Calculated properties

Cu2Pt3W(101) [No. 123], 8.0 Å thick | DFT-r2SCAN | density of electronic states g(E) within roughly 0.2 eV on either side of the Fermi level 0.632 states/eV per atom
Ni5Al [Pmmn], (001) surface, 9.9 Å film | DFT-r2SCAN | density of electronic states g(E) within roughly 0.2 eV on either side of the Fermi level 0.886 states/eV per atom | spin polarization around the Fermi energy -53.90 % | maximum site-projected spin moment 0.737 Bohr magnetons